First-principles data

Q: What does r2SCAN give for an In atom (neighbours O at 2.12, 2.15, 2.26 and 2.28 Å; H at 1.72 Å; nearest metal Zn at 3.24 Å; 1.72 Å from the defect) at interstitial H (charge -1; as H on metal; nearest metals In at 1.7 Å, Ga at 2.9 Å, In at 2.9 Å, Ga at 3.4 Å and Ga at 3.5 Å) in amorphous InGaZnO4 of low density (5.53 g/cm³) (remark: such values missed their lab check, which had only other elements; a learned potential made the glass; usually not the lowest form at this charge; includes a lasting rearrangement of the glass)?
A: The nuclear quadrupole interaction constant C_Q(¹¹⁵In) is -508 MHz and the EFG asymmetry parameter η is 0.69.

Q: What does HSE06 on r²SCAN geometries give for an In atom (bonded to 6 O at 2.04 to 2.47 Å) in amorphous In-Ga mixed oxide with a molar In-to-Ga ratio of 3:1 (defect-free, quenched sample 2) (remark: such values missed their lab check, which had only other elements; a learned potential made the glass)?
A: The nuclear quadrupole interaction constant C_Q(¹¹⁵In) is 334 MHz.

Task: estimate the HSE06 on r²SCAN geometries result for an In atom (bonded to 6 O; 3.26 Å from the defect) at interstitial H (charge -1; as H on metal; nearest metals Ga at 1.7 Å, In at 1.8 Å, Zn at 2.7 Å, In at 3.2 Å and In at 3.3 Å) in amorphous oxide with a metal composition of In:Ga:Zn = 3:1:1 (remark: such values missed their lab check, which had only other elements; a learned potential made the glass; usually not the lowest form at this charge).
Answer: nuclear quadrupole interaction constant C_Q(¹¹⁵In) 206 MHz

Task: estimate the r2SCAN result for an In atom (bonded to 5 O; 2.47 Å from the defect) at interstitial H (charge +1; as a hydroxyl; nearest metals Zn at 2.4 Å, In at 2.5 Å, In at 2.6 Å, In at 2.7 Å and In at 2.7 Å) in amorphous In-Ga-Zn oxide (In:Ga:Zn = 4:1:1) (remark: such values missed their lab check, which had only other elements; a learned potential made the glass).
Answer: nuclear quadrupole interaction constant C_Q(¹¹⁵In) 234 MHz and EFG asymmetry parameter η 0.89

Q: What does LAK on r²SCAN geometries give for an In atom (bonded to 6 O; 2.75 Å from the defect) at interstitial H (charge +1; as a hydroxyl; nearest metals Zn at 2.3 Å, In at 2.5 Å, Zn at 2.6 Å, In at 2.6 Å and In at 2.8 Å) in amorphous oxide with a metal composition of In:Ga:Zn = 2:2:1 (remark: such values missed their lab check, which had only other elements; a learned potential made the glass)?
A: The nuclear quadrupole interaction constant C_Q(¹¹⁵In) is -187 MHz.

Task: estimate the HSE06 on r²SCAN geometries result for an In atom (bonded to 5 O; 2.51 Å from the defect) at an O vacancy holding one H (charge +1; as H on metal; the missing O was bonded to 4 In; nearest metals In at 2.2 Å, In at 2.2 Å, In at 2.5 Å, In at 3.1 Å and Zn at 3.4 Å) in amorphous oxide with a metal composition of In:Ga:Zn = 10:1:1 (remark: such values missed their lab check, which had only other elements; a learned potential made the glass).
Answer: nuclear quadrupole interaction constant C_Q(¹¹⁵In) -400 MHz

Q: What does LAK on r²SCAN geometries give for an In atom (bonded to 5 O and 1 H; to 6 O without the defect; 2.36 Å from the defect) at an O vacancy holding two H (charge +2; as one H on metal and a hydroxyl; the missing O was bonded to 3 In and 1 Zn; nearest metals Zn at 1.8 Å, In at 2.1 Å, In at 2.4 Å, In at 2.4 Å and Ga at 3.8 Å) in amorphous oxide with a metal composition of In:Ga:Zn = 2:1:1 (remark: such values missed their lab check, which had only other elements; a learned potential made the glass)?
A: The nuclear quadrupole interaction constant C_Q(¹¹⁵In) is 306 MHz.

Task: estimate the LAK on r²SCAN geometries result for an In atom (bonded to 5 O; to 6 O without the defect; 3.10 Å from the defect) at an O vacancy holding two H (charge 0; as two H on metals; the missing O was bonded to 4 In; nearest metals In at 2.1 Å, In at 2.2 Å, In at 2.6 Å, In at 2.6 Å and In at 3.3 Å) in amorphous In-Ga-Zn oxide (In:Ga:Zn = 4:2:3) (remark: such values missed their lab check, which had only other elements; a learned potential made the glass).
Answer: nuclear quadrupole interaction constant C_Q(¹¹⁵In) -326 MHz